Computed values

formula & space group & theory & enthalpy of formation [eV/atom] \\
\hline
CaAu$_2$O$_4$ & I4$_1$/a, #88 & hybrid DFT (HSE06) & -1.0 \\
NiSnF$_4$ & C2/c, #15 & r²SCAN+U & -2.3 \\
Sc$_2$CoGeSi & C2/m, #12 & DFT (r2SCAN) & -0.8 \\
Ni$_{19}$Ge$_{12}$ & C2, #5 & DFT (r2SCAN) & -0.3 \\
Ti$_4$VBi$_2$ & I4/mcm, #140 & DFT (r2SCAN) & -0.2 \\
Ti$_5$Zn$_2$Al & P4/mmm, #123 & DFT (r2SCAN) & -0.2 \\
orthorhombic SrCuO$_2$ & - & DFT (r2SCAN) & -1.9 \\
Sr$_6$Nb$_2$O$_{11}$ & P1, #1 & DFT (r2SCAN) & -3.1 \\